First-principles data

surface decomposition of CH<sub>2</sub>C(CH)CH<sub>2</sub>* to CH<sub>2</sub>C(C)CH<sub>2</sub>* + H* on the Al termination of NiAl(100) / harmonic transition-state theory on rev-vdW-DF2 (remark: this method missed its lab check on barriers; an H atom lies under the surface at this top, so a lower path may exist; a much lower path may exist) / decadic logarithm of the forward rate coefficient in s⁻¹ at 200 °C: -4.8 / decadic logarithm of the forward rate coefficient in s⁻¹ at 300 °C: -1.7 / decadic logarithm of the forward rate coefficient in s⁻¹ at 400 °C: 0.5 / 300 °C reverse rate constant per site at unit coverages, log10(k/s⁻¹): 0.9
the reaction Ir(hfac)(CO)2* → Ir(CF3C(O)CC(CF3)O)(CO)2* + H* on Ir(111) precovered with 5.6 NH per nm², 1.61 nm² cell, hfac: hexafluoroacetylacetonate / harmonic transition-state theory on RPBE//rev-vdW-DF2 (remark: the layer rearranges into a lower form than its reference; the layer has a lower arrangement that the search missed; the barrier may be too high, as the path starts above the reactants' lowest state; counts from the reactant's rearranged layer; the top may be too high, as its layer is in a higher form than the reactant's; the search may have missed a lower arrangement of the layer; may be too fast, as any rise to the separated fragments isn't counted) / decadic logarithm of the forward rate coefficient in s⁻¹ at 200 °C: -14.8 / decadic logarithm of the forward rate coefficient in s⁻¹ at 300 °C: -10.0 / decadic logarithm of the forward rate coefficient in s⁻¹ at 400 °C: -6.6
surface reaction BH<sub>3</sub>(ads) + I(ads) → BH<sub>2</sub>(ads) + HI(ads) on Mo(321) bearing 6.3 preadsorbed I per nm², slab area 1.11 × 10⁻¹⁴ cm² per cell / harmonic transition-state theory on r2SCAN+rVV10//rev-vdW-DF2 (remark: the same calculation in rev-vdW-DF2 missed its lab check on clean surfaces' barriers; the barrier may be too high, as the path starts above the reactants' lowest state; the layer rearranges into a higher form than its reference, and a lower one may exist) / common logarithm of the rate constant of the forward reaction in s⁻¹ per site, at 200 °C and unit coverages: -11.0 / common logarithm of the rate constant of the forward reaction in s⁻¹ per site, at 300 °C and unit coverages: -6.7 / common logarithm of the rate constant of the forward reaction in s⁻¹ per site, at 400 °C and unit coverages: -3.7
reaction cyclo[C(CHCH<sub>2</sub>)CHCHCHCH]* → cyclo[C(CHCH)CHCHCHCH]* + H* on Ni/Si-terminated NiSi(010) (axes b < a < c) / harmonic transition-state theory on rev-vdW-DF2 (remark: this method missed its lab check on barriers) / decadic logarithm of the forward rate coefficient in s⁻¹ at 200 °C: -3.6 / decadic logarithm of the forward rate coefficient in s⁻¹ at 300 °C: -0.7 / decadic logarithm of the forward rate coefficient in s⁻¹ at 400 °C: 1.3 / 300 °C reverse rate constant per site at unit coverages, log10(k/s⁻¹): 3.5